{"compound": "bare monoclinic ZrO2(-111)", "system": "surface Zr atom (bonded to 5 O, and to F of the adsorbate; 1.0 Å below the adsorbate-free surface's top heavy atom) beside reacted NF3 (split into NO (with O from the slab, with no bond to the surface) and 3 × F (on Zr)), coverage 0.75 per nm²", "method": "HSE06 ΔSCF on r2SCAN+rVV10 geometries", "remark": "its lab check passed, but had no case like this; other products may be lower; less sure for a transition metal in a compound", "Zr 3d5/2 chemical shift referenced to the substrate's own Zr 3d5/2 line [eV]": 0.44}